Calculated properties

According to transition-state theory on ωB97M-V//PBE0-D3(BJ), the gas-phase reaction SiH2Cl2 + H2O → SiH2Cl(OH) + HCl (remark: not checked against measurements; the barrier from the reactants' complex may be much higher) has a log10 of the pseudo-first-order rate coefficient (s⁻¹) at 200 °C under 100 Pa of the co-reactant of -3.8, a log10 of the pseudo-first-order rate coefficient (s⁻¹) at 300 °C under 100 Pa of the co-reactant of -2.7 and a log10 of the pseudo-first-order rate coefficient (s⁻¹) at 400 °C under 100 Pa of the co-reactant of -1.9. At the transition-state theory on CCSD(T)//PBE0-D3(BJ) level, the gas-phase reaction Rh(allyl)3 + H2 → Rh(allyl)2H + propene (remark: not checked against measurements; oxidative addition wasn't searched) shows a log10 of the pseudo-first-order rate coefficient (s⁻¹) at 200 °C under 100 Pa of the co-reactant of -7.5, a log10 of the pseudo-first-order rate coefficient (s⁻¹) at 300 °C under 100 Pa of the co-reactant of -5.5 and a log10 of the pseudo-first-order rate coefficient (s⁻¹) at 400 °C under 100 Pa of the co-reactant of -4.1.